Q: What does PET-MAD-S 1.6 (machine-learned potential) give for ZrPo (space group P63/mmc) (uniaxial strain ∥ [1-100]: +1.5%) (remark: without LO-TO splitting)?
A: The top zone-centre optical mode is 163 cm⁻¹.

Task: estimate the rev-vdW-DF2 result for oxygen (O) (space group P42/mnm) (pressurized to 2 GPa).
Answer: magnetic moment 1.00 μ_B/atom

Q: What does DFT (r2SCAN) give for AgC2N3 (space group Pnma) (+3% biaxial strain in the (001) plane, other dimensions held) (remark: doubtful)?
A: The CBM effective mass is 0.69 m₀.

In experiments on Mn3Ge (D0_22, I4/mmm) at ambient pressure, the saturation moment per atom is 0.23 μB (298 K, composition Mn3.4Ge).
Task: estimate the DFT (r2SCAN) result for Mn3Ge (space group P63/mmc) (pressurized to 4 GPa) (remark: doubtful: the run may have ended in a false, metastable or unconverged electronic or spin state).
Answer: magnetic moment 1.41 μ_B/atom

Task: estimate the N12 result for ordered Nb2.5Ta0.5W2 (space group P4/mmm).
Answer: density of states within about 0.2 eV of the Fermi energy 0.840 states/eV per atom

Q: What does PET-OMat-S (machine-learned potential) give for Ga6InAs6Sb (space group R3m) (pressurized to 6 GPa)?
A: The cell volume per atom is 23.3 Å³/atom.

Q: What does MS-B86bl give for Al6MnLa (space group P4/mmm) (in the ferromagnetic phase)?
A: The density of states within about 0.4 eV of the Fermi energy is 0.391 states/eV per atom, the spin polarization near the Fermi level is -33.38 % and the maximum local spin moment is 2.776 μB.

Q: What does DFT (r2SCAN) give for CoTeBr (space group P3m1)?
A: The computed bandgap is 0.98 eV.

Task: estimate the BEEF-vdW result for Ti2FeSi2 (space group P4/mbm) ((100) plane strained biaxially by +1.5%).
Answer: density of states within about 0.2 eV of the Fermi energy 0.594 states/eV per atom, spin polarization near the Fermi level -9.00 % and maximum local spin moment 1.012 μB

Task: estimate the DFT (PBEsol) result for CoV11 (space group Immm).
Answer: Debye temperature from elastic constants 391.9 K

Q: What does DFT (r2SCAN) give for PbU (space group Pm-3m) (remark: without LO-TO splitting)?
A: The top zone-centre optical mode is 102 cm⁻¹.

Experiment gives PNO (cristobalite-type, I-42d) a bulk modulus of 80 GPa (298 K, rough Birch-Murnaghan fit to all P-V data, including above the 12-20 GPa transition, synchrotron X-ray diffraction compression).
Q: What does MACE-MPA-0 (machine-learned potential) give for PNO (space group Cc)?
A: The bulk modulus B_0 is 48 GPa.